Computed values

Task: estimate the ωB97M-V/C-PCM//B3LYP-D4 result for the aqueous cleavage of the B-O bond of B(OH)2-OPO(OH)2 (a cluster model of borophosphosilicate glass) by OH⁻ (3 extra explicit H2O, [etchant] = 1 M, associative pathway) (remark: this method missed its lab check; in ωB97M-V/SMD it lies below a neighboring minimum, so is no barrier from that side).
Answer: Gibbs energy of the second transition state relative to the separated reactants (H transfer, 25 °C) -79.9 kJ/mol

Task: estimate the PBEsol (partly with r2SCAN force constants) + T-matrix and Boltzmann transport result for Pd_Al in sapphire (Al2O3) (charge state +1, free-carrier scattering neglected, defect concentration 1 × 10²⁰ cm⁻³, directionally averaged) (remark: the same calculation in r2SCAN missed its lab check on dopants that give free carriers; the defect's scattering is probably a little low).
Answer: lattice thermal conductivity at 300 K (with only the defect's force-constant change) 34.2 W/(m K)

Q: What does HSE06 (partly with r2SCAN force constants) + T-matrix and Boltzmann transport give for Ge on Zn's site in wurtzite ZnO (space group P63mc) (charge +2, no free-carrier scattering, 1e20 defects/cm³, averaged over directions) (remark: the same calculation in r2SCAN missed its lab check on dopants that give free carriers; the defect's scattering is probably a little low)?
A: The reduction of the lattice thermal conductivity at 300 K is 23 % and the added thermal resistivity at 300 K is 5.4 m K/kW.

Q: What does r2SCAN on HSE06 geometries give for V_N in wurtzite AlN (space group P63mc, hexagonal) (charge +2, spin 1/2, about C3v symmetry, nucleus: Al with 4 N at 1.87 to 1.92 Å, 2.97 Å from the atom with the most spin, mean of 6 alike) (remark: rough, as it's sensitive to the k-mesh; the isotropic part lacks core polarization)?
A: The isotropic ²⁷Al hyperfine coupling a is 7.84 MHz and the axial ²⁷Al hyperfine coupling b (A∥ = a + 2b) is 0.56 MHz.

Task: estimate the ωB97M-V//ωB97X-D3(BJ) result for gaseous MoH5 (name: molybdenum pentahydride) (remark: not checked against measurements).
Answer: vertical ionization energy 8.97 eV, adiabatic ionization energy (the cation is rearranged) 7.37 eV, vertical electron affinity 0.88 eV, adiabatic electron affinity 1.60 eV and anion vertical detachment energy 2.58 eV

Task: estimate the PBE0-D3(BJ)//ωB97X-D3(BJ) result for the gas-phase dissociative electron attachment e⁻ + GeMe2(NH2) → GeMe2 + NH2⁻ (remark: not checked against measurements; a structure keeps a stray imaginary mode).
Answer: thermochemical threshold energy at 0 K 2.03 eV

Q: What does r2SCAN+rVV10 give for pseudomorphic V on single-layer MoS2 (2 monolayers)?
A: The work function is 3.47 eV, the shortest distance from the first layer to substrate S is 2.38 Å, the Bader charge per atom of the first layer is 0.50 e, the magnitude of the top layer's Hirshfeld spin moment per atom is 2.64 μB and the top layer's d-band centre relative to the Fermi level is 0.80 eV.

Task: estimate the ωB97X-D3(BJ) result for the prereaction complex for the insertion AlH(CH3)2(g) + SiCl2(g) → AlH(SiCl2CH3)(CH3)(g) (S = 0).
Answer: entropy at 298 K and 1 bar relative to the separated reactants -168.7 J/(mol K), Al-Cl distance (additional bond between the two reactants) 2.27 Å, Al-Cl Mayer bond order (additional bond between the two reactants) 0.65, H-Si distance (additional bond between the two reactants) 1.65 Å, H-Si Mayer bond order (additional bond between the two reactants) 0.58 and total Hirshfeld charge on the first reactant's atoms 0.04 e